With PBEsol, we obtain for P3Cl14Br (I4/m) (uniaxial strain ε = -3% along [110]) (remark: doubtful) an orientationally averaged effective hole mass (harmonic average) of 3.478 m_0.